Calculated properties

Tl5Nb2S4Cl9 [Immm, orthorhombic] | hybrid DFT (HSE06) | calculated Eg: 2.42 eV
AlPO4 [P21] | DFT (r2SCAN) | C11: 44.5 GPa | C12: 9.9 GPa | C13: 11.1 GPa | C22: 53.3 GPa | C23: -7.1 GPa | C33: 39.2 GPa
La3ScSn2 [Immm] | DFT (r2SCAN) | mean La Bader volume: 28.4 Å^3 | mean Sc Bader volume: 19.4 Å^3 | mean Sn Bader volume: 44.6 Å^3
Ba2SrS3 [P-3m1, trigonal] | r2SCAN+rVV10 shifted to the HSE06 gap | threshold energy for direct absorption of 1 per micrometer: 3.41 eV | calculated excess of the optical onset over the energy gap: 0.26 eV | threshold energy for direct absorption of 10 per micrometer: 3.63 eV | coefficient of direct absorption for 589 nm light: 0.00 per μm | maximum theoretical PV efficiency for a 0.5-micrometer-thick absorber (direct absorption only): 1.5 %